Calculations on the recoil ejection of B from the surface of freestanding 1L h-BN (B on top of the slab, bound to the surface by 3 B-N bonds, kicked 25° off the outward normal along a random unobstructed azimuth, 4.06 nm² lateral cell, 0 K) with r2SCAN+rVV10 on r2SCAN geometries (remark: not checked against measurements) yield an unrelaxed removal energy of neutral B (all atoms fixed) of 16.97 eV.
With DFT-r2SCAN, we obtain for a palladium-on-lanthanum substitution in cubic lanthana (site 8a, first coordination shell 6 × O, average site–O distance 2.45 Å) a dNN(Pd–O) at q = +2 of 2.06 Å, a displacement of Pd from the lattice site in charge state +2 of 0.00 Å, a dNN(Pd–O) at q = +1 of 2.12 Å, a displacement of Pd from the lattice site in charge state +1 of 0.00 Å, a dNN(Pd–O) at q = 0 of 2.14 Å and a displacement of Pd from the lattice site in charge state 0 of 0.05 Å.
Calculations on interstitial Li in C (space group Fd-3m) (neutral, 1 unpaired electron) with DFT-HSE06 (remark: from a small supercell, whose images affect the defect strongly) yield a d(Li–C) for the 6th–7th nearest C atoms of 1.82 Å, a bond-stretching force constant k between Li and its 6th through 7th closest C atoms of 7.0 eV/Å², a d(Li–C) for the 8th–9th nearest C atoms of 1.85 Å, a bond-stretching force constant k between Li and its 8th through 9th closest C atoms of 6.1 eV/Å², a Li–C distance (10th nearest C atom) of 1.95 Å and a bond-stretching force constant k between Li and its 10th closest C atom of 3.5 eV/Å².
Calculations on the aqueous cleavage of the B-O bond of B(OH)2-OSi(OH)3 (a cluster model of borosilicate glass) by HF2⁻ (2 further explicit waters, etchant at 1 mol/L, associative path) with ωB97M-V/SMD//B3LYP-D4 (remark: this method missed its lab check) yield an electronic complexation energy (reactant complex minus separated reactants) of -58.0 kJ/mol, an electronic energy change from the separated reactants to the first transition state (forming the B-F bond) of -31.0 kJ/mol, an Eel(adduct intermediate) − Eel(separated reactants) of -58.2 kJ/mol, an electronic energy of TS2 (B-O bond cleavage and H transfer) relative to the separated reactants of -32.6 kJ/mol and an electronic energy of the exit-channel complex relative to the separated-reactant asymptote of -88.1 kJ/mol.
Calculations on an In atom (bonded to 5 O; 2.68 Å from the defect) at interstitial H (charge -1; as H on metal; nearest metals Zn at 1.6 Å, In at 2.0 Å, In at 2.7 Å, Zn at 2.7 Å and Zn at 2.8 Å) in a-InZnO (In:Zn = 1:1) with DFT-r2SCAN (remark: not checked against measurements; a learned potential made the glass; usually not the lowest form at this charge; includes a lasting rearrangement of the glass; without the cell's charged background, about 0.2 eV higher per unit of positive charge; with the core hole its sign may differ) yield an initial-state In 1s core-level binding energy shift relative to the In average in the defect-free film of 0.03 eV and a change in the atom's initial-state In 1s binding energy on introducing the defect of 0.05 eV.
With HSE06 on r2SCAN+rVV10 geometries, we obtain for antipolar orthorhombic (Pbca) HfO2 with Ba on 6.25% of the cation sites and W on 6.25% of the cation sites (stress-free, one quasi-random Hf28Ba2W2O64 cell) (remark: not checked against measurements) a total energy relative to the ferroelectric orthorhombic phase (Pca21) of -5.4 meV per formula unit.
Calculations on W(CH3)6* + H* → W(CH3)5* + CH4* on Si-terminated tetragonal WSi2(112) at a precoverage of 7.2 H/nm² (supercell area of 1.24 nm²) with rev-vdW-DF2 (remark: this method missed its lab check on clean surfaces' barriers; the layer rearranges into a higher form than its reference, and a lower one may exist) yield an activation energy relative to the separately adsorbed reactants of 0.46 eV.
With RPBE, we obtain for silicon nitride (Si3N4) (space group No. 159) (α-Si3N4 prototype, [0001] shear on (11-20), all other stresses held at zero) (remark: not checked against measurements; the indices depend on the axes' setting, which may be turned 180° about c from the usual one) an engineering shear strain γ at the ideal shear strength of 28 %.
Calculations on a neutral N atom on C's site in H-terminated 3C-SiC(001)-(2×1) (1.52 nm² supercell) with r2SCAN+rVV10 yield an avg. N-host bond length (N in atomic layer 2) of 1.88 Å, a mean nitrogen–host bond length in the fourth atomic layer between the dimer rows of 1.92 Å, an average length of the N–host bonds in the fourth atomic layer, directly beneath a dimer row of 1.90 Å, a d_avg of the N–host bonds with N in atomic layer 6 of 1.91 Å and a mean length of the N atom's bonds to the host (in the eighth atomic layer) of 1.90 Å.
With DFT-r2SCAN, we obtain for the recoil ejection of HfF from the surface of fluorine-modified reconstructed m-HfO2(001), with O replaced by 2 F (8.5 per 100 Å²) (kick away from the surface along its normal, on HfF as a whole, 1 Hf-O and 5 Hf-F anchoring bonds, Hf 1.57 Å below the topmost atom, 1.06 nm² cell, 0 K) an interatomic distance in the Hf–O bond to the surface before momentum transfer of 2.23 Å, a mean hafnium-fluorine bond length to the surface before the kick of 2.11 Å, a r(Hf–F) within the group, before the kick of 1.87 Å, a net charge of the group from Bader analysis before the impulse of 2.15 e, a pre-kick Bader charge of the kicked Hf of 2.79 e and a mean partial charge from Bader analysis on the fluorine attached to it before momentum transfer of -0.74 e.
With rev-vdW-DF2//r2SCAN+rVV10, we obtain for the reaction O-H* + O-Ta(NtBu)(NEt2)2* → (O)2Ta(NtBu)(NEt2)* + HNEt2 (later ligand exchange; following O-H* + Ta(NtBu)(NEt2)3 → O-Ta(NtBu)(NEt2)2* + HNEt2; the grafted Ta is bonded to one O of the surface) on amorphous Ta2O5 with 4.7 OH/nm² (1.27 nm² supercell) (remark: r2SCAN+rVV10 missed its lab check on barriers; may be largely strain; one patch of a glass that a learned potential made; other bonds change too; the starting surface has a lower form) an energy barrier of 0.44 eV, an Eb,rev referenced to the adsorbed products of 0.78 eV and an overall energy barrier including desorption (largest rise from any state to a later one) of 0.48 eV.
With HSE06 on r2SCAN geometries, we obtain for Ga dopant on the Ge lattice site at the Shockley partial with 90° between its line and Burgers vector in germanium (Ge) (space group No. 227) (Burgers vector 1/6⟨112⟩, line along ⟨110⟩, glide plane (111), core structure: glide set, with the single-period reconstruction, one defect per 16.1 Å of line) (remark: the same calculation in r2SCAN missed its lab check in Si; an electronic state is unsure) a binding energy to the dislocation (positive = attractive) at a Fermi level 0.04 eV above the VBM of 0.25 eV and a binding energy to the dislocation (positive = attractive) at a Fermi level 0.61 eV above the VBM of 0.25 eV.
Calculations on interstitial O near the interface of amorphous HfO2 on amorphous SiO2 (1.3 Å into the amorphous HfO2 from interface 1, bonded to 3 Hf at charge +1, bonded to 1 Hf + 1 Si at charge -2, Fermi level at the VBM of amorphous HfO2, against O2 molecules) with DFT-HSE06 (remark: one site in one model; the defect moves or rebonds away from this site; not checked against measurements) yield an E_f (q = +1) of 1.05 eV and an E_f (q = 0) of 1.38 eV.
With detailed balance with unit sticking on r2SCAN+rVV10//rev-vdW-DF2, we obtain for Al(Me-amd)I2 adsorbed on Al/Ni-terminated NiAl(110) (Me-amd: N,N'-dimethylacetamidinate) (remark: the same calculation in rev-vdW-DF2 missed its lab check on binding energies; some starts fell apart, so it may be short-lived) a log10 k_des (s⁻¹) at 200 °C of 0.9.
With RPBE on r2SCAN geometries, we obtain for a titanium-on-aluminum substitution in purple plague (AuAl2) (space group No. 225) (element-rich limits at μi = μi(pure element) or where a vacancy formation energy reaches zero, other compounds neglected) (remark: not checked against measurements) a Ti impurity formation energy in the Au-rich limit, referenced to bulk Ti of -0.10 eV and a Ti impurity formation energy in the Al-rich limit, referenced to bulk Ti of 0.53 eV.
With LAK on r2SCAN+rVV10 geometries, we obtain for 2H-MoS2 (P63/mmc) with a substitutional Te_S density of 7.7×10²⁰ cm⁻³ (2.08% of the S sublattice) (bulk layered host at its undoped r2SCAN+rVV10 lattice constants, regularly spaced neutral dopants, without spin-orbit effects) (remark: not checked against measurements) an rms electron–impurity matrix element times supercell volume at momentum transfer 1.32 Å⁻¹, 0.00 eV from the band edge of 62 eV Å³.